First-principles data

With r2SCAN+rVV10, we obtain for the 121Sb Mössbauer spectrum of CsBeSbTe3 in P2_1/m a Sb isomer shift δ (vs. InSb) of -6.91 mm/s, a quadrupole coupling eQV_zz at the Sb site of -1.35 mm/s, a Sb-site V_zz of 3.07 ×10²¹ V/m² and a quadrupole asymmetry parameter for antimony of 0.91.

With r2SCAN+rVV10, we obtain for the 121Sb Mössbauer spectrum of BaIrSb2 in R-3m a Sb isomer shift δ (vs. InSb) of 0.70 mm/s, a quadrupole coupling eQV_zz at the Sb site of -2.64 mm/s, a Sb-site V_zz of 6.03 ×10²¹ V/m² and a quadrupole asymmetry parameter for antimony of 0.00.

With r²SCAN, we obtain for the 121Sb Mössbauer spectrum of Sc6SbSe4 in Cmcm a Sb isomer shift δ (vs. InSb) of 1.90 mm/s, a quadrupole coupling eQV_zz at the Sb site of 3.70 mm/s, a Sb-site V_zz of -8.44 ×10²¹ V/m² and a quadrupole asymmetry parameter for antimony of 0.89.

Calculations on the 121Sb Mössbauer spectrum of Ni8SbP2 in C2/m with r²SCAN yield a Sb isomer shift δ (vs. InSb) of 3.20 mm/s, a quadrupole coupling eQV_zz at the Sb site of -5.13 mm/s, a Sb-site V_zz of 11.7 ×10²¹ V/m² and a quadrupole asymmetry parameter for antimony of 0.27.

Calculations on the 121Sb Mössbauer spectrum of La6SbP2Te3 in C2/m with r2SCAN+rVV10 yield a Sb isomer shift δ (vs. InSb) of 1.14 mm/s, a quadrupole coupling eQV_zz at the Sb site of -1.06 mm/s, a Sb-site V_zz of 2.42 ×10²¹ V/m² and a quadrupole asymmetry parameter for antimony of 0.22.

With r²SCAN, we obtain for the 121Sb Mössbauer spectrum of Tl2Ga2Sb2O7 in P-3m1 a Sb isomer shift δ (vs. InSb) of -1.18 mm/s, a quadrupole coupling eQV_zz at the Sb site of 14.83 mm/s, a Sb-site V_zz of -33.8 ×10²¹ V/m² and a quadrupole asymmetry parameter for antimony of 0.00.

Calculations on the 121Sb Mössbauer spectrum of KSbTe2S6 in R3 with r2SCAN+rVV10 yield a Sb isomer shift δ (vs. InSb) of -7.24 mm/s, a quadrupole coupling eQV_zz at the Sb site of 4.78 mm/s, a Sb-site V_zz of -10.9 ×10²¹ V/m² and a quadrupole asymmetry parameter for antimony of 0.00.

Calculations on the 121Sb Mössbauer spectrum of Y2SbSe in Pmmn with r2SCAN+rVV10 yield a Sb isomer shift δ (vs. InSb) of 1.67 mm/s, a quadrupole coupling eQV_zz at the Sb site of -0.43 mm/s, a Sb-site V_zz of 0.98 ×10²¹ V/m² and a quadrupole asymmetry parameter for antimony of 0.72.

With r²SCAN, we obtain for the 121Sb Mössbauer spectrum of CaVSbO6 in P-31c a Sb isomer shift δ (vs. InSb) of 7.89 mm/s, a quadrupole coupling eQV_zz at the Sb site of -1.17 mm/s, a Sb-site V_zz of 2.66 ×10²¹ V/m² and a quadrupole asymmetry parameter for antimony of 0.00.

With r²SCAN, we obtain for the 121Sb Mössbauer spectrum of Ni14AlSb in P4/mmm a Sb isomer shift δ (vs. InSb) of 3.41 mm/s, a quadrupole coupling eQV_zz at the Sb site of -1.02 mm/s, a Sb-site V_zz of 2.33 ×10²¹ V/m² and a quadrupole asymmetry parameter for antimony of 0.00.

Calculations on the 121Sb Mössbauer spectrum of Cs2NaSbS4 in Fddd with r2SCAN+rVV10 yield a Sb isomer shift δ (vs. InSb) of 3.03 mm/s, a quadrupole coupling eQV_zz at the Sb site of 0.78 mm/s, a Sb-site V_zz of 1.78 ×10²¹ V/m² and a quadrupole asymmetry parameter for antimony of 0.98.

Calculations on the 121Sb Mössbauer spectrum of PtZnSb in F-43m with r²SCAN yield a Sb isomer shift δ (vs. InSb) of 0.16 mm/s and a quadrupole coupling eQV_zz at the Sb site of 0.00 mm/s.